First-principles data

Compound & Symmetry & Case & Theory & Remark & Result \\
\hline
triclinic TiTeSe4O12 & P-1 & - & PBEsol & - & energy of formation -1.23 eV per atom \\
hexagonal VTe2 & P63mc & under 2 GPa & SOGGA11 & doubtful & net moment 0.00 μB per atom \\
orthorhombic UAg2 & Cmcm & - & SevenNet-0 (machine-learned potential) & - & bulk modulus 74 GPa \\
tetragonal Fe4Al3 & I4/mmm & - & BLYP & - & density of states within about 0.2 eV of the Fermi level 0.641 states/eV per atom; spin polarisation near the Fermi level -23.72 %; largest spin moment on one atom 2.163 μB \\